Simulation summary

WMoO₄ (Cm) by DFT-LDA → harmonic average of the effective mass of holes over crystal directions 0.421 m₀
15R-ZnS (R3m), -3.6% uniaxial strain along [11-20] by DFT (PBE) → harmonic average of the effective mass of holes over crystal directions 0.428 m₀, energy relative to the unstrained structure 7.515 meV per atom, σ_uniaxial (tensile > 0) -3.280 GPa [observed: unstrained ZnS (phase not stated): hole mass = 0.58 m_e (300 K, zincblende and wurtzite not distinguished)]